Computed values

| formula | system | method | remark | isotropic ¹⁷⁷Hf hyperfine coupling a [MHz] | axial ¹⁷⁷Hf hyperfine coupling b (A∥ = a + 2b) [MHz] |
|---|---|---|---|---|---|
| monoclinic HfO2 | complex of calcium replacing hafnium and a lithium interstitial defect, charge 0, spin 1/2, about C1 symmetry, nucleus: Hf with 7 O at 2.04 to 2.24 Å, 3.43 Å from the atom with the most spin | DD-PBE0 on HSE06 geometries | this charge is never the stable one; the isotropic part lacks core polarization | -8.91 | 0.38 |